At the TASK level, cubic Sc2ZnS4 in Fd-3m shows a calculated TASK lowest direct band gap minus fundamental band gap of 0.00 eV.